Computed values

a 3-layer stack of MoS2 in AbA BcB CaC stacking (sites lettered from the bottom, anions in capitals, doped by two symmetric gates, carriers at 300 K, atoms held fixed) was studied in DFT (LDA) (remark: not checked against measurements), where its fraction of carriers in layer 1 from the bottom at an electron density of 1×10¹³ cm⁻² equals 0.42, its fraction of carriers in layer 2 from the bottom at an electron density of 1×10¹³ cm⁻² equals 0.42, its fraction of carriers in layer 3 from the bottom at an electron density of 1×10¹³ cm⁻² equals 0.16, its fraction of carriers in layer 1 from the bottom at an electron density of 3×10¹³ cm⁻² equals 0.41, its fraction of carriers in layer 2 from the bottom at an electron density of 3×10¹³ cm⁻² equals 0.40 and its fraction of carriers in layer 3 from the bottom at an electron density of 3×10¹³ cm⁻² equals 0.19.